Calculated properties

low-density non-crystalline InGaZnO4 (mass density 4.75 g/cm³), O atom (bonded to 1 Ga and 3 Zn at 1.86 to 2.05 Å), undefected host, quenched structure no. 2 by r²SCAN (remark: such values missed their lab check; a learned potential made the glass) → C_Q (e²qQ/h) of ¹⁷O 1.70 MHz, EFG asymmetry parameter η 0.49